Calculated properties

PBEsol at r2SCAN's lattice run on elemental silicon, pair made of a substitutional zinc impurity and fluorine at an interstitial site (Zn_{Si}–F_{i}), charge -1, C1 symmetry, local vibrational mode: the only one, mainly a stretch of Si-F finished: vibrational wavenumber in the harmonic approximation using a cell with 64 sites and a single k point = 720 cm-1
DFT (r2SCAN) run on beta-trisilicon tetranitride in #176, pair made of a substitutional carbon impurity at the silicon site and a substitutional carbon impurity at the silicon site (CSi–CSi), charge -2, Cs symmetry, local vibrational mode: the highest of 3 found about its light atoms, shared by the defect's C and C (remark: further local modes may be missing) finished: wave number within the harmonic approximation = 1239 cm-1, vibrational wavenumber in the harmonic approximation using a cell with 84 sites and a single k point = 1233 cm-1, ω_harm (both defect ¹²C → ¹³C) = 1210 cm-1